Calculated properties

| Crystal | Symmetry | Theory | Remark | Total magnetic moment per atom [Bohr magnetons per atom] |
|---|---|---|---|---|
| hexagonal potassium hexafluorochromate(IV) | - | r2SCAN+rVV10 | the magnetic order is undecided | 0.22 |
| TiTa₃BeB | Aem2, #39 | r2SCAN | - | 0.00 |
| Sr₅PdZn₄ | P1̄, #2 | r2SCAN | - | 0.00 |
| ReCoIr₆ | P4/nmm, #129 | r2SCAN | - | 0.00 |
| Cd2Mn3O8 | C2/m | r2SCAN | - | 0.00 |
| RbTiCl₃ | Cmcm, #63 | r2SCAN+U+rVV10 | - | 0.00 |
| Li₆NBr₃ | P2₁/c, #14 | r2SCAN | - | 0.00 |
| W₂Ni₂BeB | Pmn2₁, #31 | r2SCAN | - | 0.00 |
| CoIr₂Zn | P6̄m2, #187 | PBEsol | - | 0.00 |
| mercurous nitrite | P2₁/c, #14 | r2SCAN+rVV10 | - | 0.00 |
| Sc₄(SO₄)₅(S₂O₃) | P1, #1 | r2SCAN | - | 0.00 |
| Zr₅Cr₅P₅H₃ | Pmmn, #59 | r2SCAN | - | 0.00 |
| Si₃O₅(OH)₂ | C2/c, #15 | r2SCAN+rVV10 | - | 0.00 |
| BaAg₂S₂ | I4/mmm, #139 | HSE06 | - | 0.00 |
| ScMgNi₂H₆ | Amm2, #38 | r2SCAN | the magnetic order is undecided | 0.12 |
| Rh2Ir2Be3B | Cmmm | PBE | - | 0.00 |
| Bi2SiO5 | Aem2 | r2SCAN | - | 0.00 |
| ordered UAs₀.₅P₀.₅ | P6₃/mmc, #194 | r2SCAN | - | 0.00 |
| SrAl₂O(BO₃)₂ | R32, #155 | r2SCAN+rVV10 | - | 0.00 |
| FeRh₂As | I4/mmm, #139 | r2SCAN | - | 1.03 |
| Li₂PbO₂ | Imm2, #44 | HSE06+D3 | - | 0.00 |
| Ta3Co2B5 | C2/m | PBE | - | 0.00 |
| AuIBr | P1̄, #2 | optB86b-vdW | - | 0.00 |
| InOs2O6 | P42/mnm | r2SCAN | - | 0.00 |
| K₂AgBi | I4/mmm, #139 | PBE | - | 0.00 |
| CsAuO₂ | Immm, #71 | r2SCANh | - | 0.00 |
| BaCr₂F₆ | I4₁22, #98 | r2SCAN+U | - | 0.00 |
| LuAlF₆ | Cmmm, #65 | r2SCAN | - | 0.00 |
| Li4Co3CrO8 | P3m1 | r2SCAN+U | - | 0.00 |
| Rb₆As₂Te₇ | P1̄, #2 | r2SCAN+rVV10 | - | 0.00 |
| ZrVAs | I4/mmm, #139 | PBE | - | 0.00 |
| Cs₂NiAuO₄ | Amm2, #38 | r2SCAN+U | - | 0.00 |